Computed values

| crystal | case | method | remark | O 1s binding energy shift without final-state effects, relative to the O average in the defect-free film [eV] | O 1s binding energy shift in the initial-state approximation, relative to the same atom without the defect [eV] |
|---|---|---|---|---|---|
| InGaZnO4 (amorphous, low density, 5.53 g/cm³) | O atom (bonded to 2 In and 2 Ga; 3.66 Å from the defect) at an O vacancy (charge +2; the missing O was bonded to 2 In and 1 Zn; nearest metals In at 2.2 Å, In at 2.4 Å, Zn at 2.6 Å, Zn at 3.7 Å and Zn at 3.7 Å) | r²SCAN | not checked against measurements; a learned potential made the glass; without the cell's charged background, about 0.2 eV higher per unit of positive charge; with the core hole its sign may differ | 0.65 | 0.05 |